Computed values

1. amorphous In-Ga-Zn oxide (In:Ga:Zn = 1:3:6), metal with a share of the trapped electrons at interstitial H (charge -1; with two electrons trapped on metals): r2SCAN meta-GGA (remark: such values missed their lab check; a learned potential made the glass; some sites may ionize in a larger cell; most sites include a lasting rearrangement of the glass; most sites are probably less stable than at charge +1) average absolute value of e²qQ/h (C_Q) for ⁶⁷Zn at 29 such sites occupied by zinc 20.5 MHz, ⁶⁷Zn C_Q magnitude (min of 29 Zn sites) 6.9 MHz, ⁶⁷Zn C_Q magnitude (max of 29 Zn sites) 41.2 MHz, 1σ width of the distribution of zinc-67 quadrupolar coupling (C_Q) magnitudes over 29 Zn sites 7.7 MHz